Simulation summary

We ran r2SCAN ΔSCF on r2SCAN+rVV10 geometries on a surface Ti atom (bonded to 5 O, and to N of the adsorbate; 1.5 Å below the adsorbate-free surface's top heavy atom; one of 2 alike) beside the adsorbed product of the step O-H* + Zr(NMe2)4 → O-Zr(NMe2)3* + HNMe2 on hydroxylated anatase TiO2(001), with 4.7 terminal OH per nm² (coverage 0.78 per nm²) (remark: its lab check passed, but had no case like this; the real surface's full reconstruction is left out; the product may have lower forms; less sure for a transition metal in a compound) and found that its Ti 2p3/2 core-level shift excluding final-state screening, relative to the same line of the substrate is -0.29 eV.